{"formula": "CsCl-type AlGd", "sg": "Pm-3m, cubic", "xc": "r2SCAN", "bulk modulus B [GPa]": 63}
{"formula": "Cu3Dy3Sb4", "sg": "I-43d, cubic", "xc": "r2SCAN", "bulk modulus B [GPa]": 84}
{"formula": "AuMg2", "sg": "I4/mcm, tetragonal", "xc": "r2SCAN", "bulk modulus B [GPa]": 67}
{"formula": "MnP-type AsMo", "xc": "r2SCAN", "bulk modulus B [GPa]": 179}
{"formula": "Zr4RhSi", "sg": "Cmmm", "xc": "r2SCAN", "bulk modulus B [GPa]": 133}
{"formula": "cubic NiP2", "sg": "Pa-3", "xc": "r2SCAN", "bulk modulus B [GPa]": 157}
{"formula": "AsNiV", "sg": "Pnma, orthorhombic", "xc": "r2SCAN", "bulk modulus B [GPa]": 153}
{"formula": "K4OsO5", "sg": "C2", "xc": "r2SCAN", "bulk modulus B [GPa]": 30}
{"formula": "CdCsDyTe3", "sg": "Cmcm, orthorhombic", "xc": "r2SCAN+rVV10", "bulk modulus B [GPa]": 22}
{"formula": "low clinoenstatite MgO3Si", "xc": "r2SCAN", "bulk modulus B [GPa]": 116, "experiment": "bulk modulus 111 GPa (clinoenstatite, 300 K)"}
{"formula": "HfNNb", "sg": "P4/nmm, tetragonal", "xc": "PBEsol", "bulk modulus B [GPa]": 224}
{"formula": "N5Y4Zr", "sg": "C2/m, monoclinic", "xc": "r2SCAN", "bulk modulus B [GPa]": 186}